crystal; symmetry; case; method; calculated energy band gap [eV]; experiment
GeSi5N8; No. 166; -; GGA-PBEsol; 2.3; -
A-type lanthana; -; -; HSE06@PBE; 5.7; band gap = 6.0 eV (indirect, approximate)
yttrium(III) sulfide; -; nanosheet, constrained to the Y2Se3 lattice; vdW-DF-cx; 2.6; -
CuBiH4; Cmmm; at 2 GPa; PBE+D3(BJ); 0.0; -
scandia; No. 206; constrained to the Lu2O3 lattice; PBE0; 6.3; unstrained Sc2O3 (Ia-3): band gap = 5.9 eV (single crystal)
HfCs2Cl3I3; No. 160; -; GGA-PBE; 2.5; -
AlBN2; No. 38; -; HSE03; 3.6; -
AuPdSn2; P-3m1; on the lattice of AuCuSn2; r2SCAN+SOC; 0.0; -